DFT results

SiSn in Pm-3m / r2SCAN / enthalpy of formation: 0.7 eV atom⁻¹
Ge2SbGaTe5 in P3m1 / rSCAN (remark: doubtful: it includes the strain energy of another functional's geometry) / enthalpy of formation: -0.1 eV atom⁻¹